Simulation summary

SnIn3Cu4 (Pmm2), neutral tin vacancy, vs. pure elements, 32 atoms/cell by DFT-LDA (remark: doubtful: it includes the strain energy of another functional's geometry) -> formation energy 1.54 eV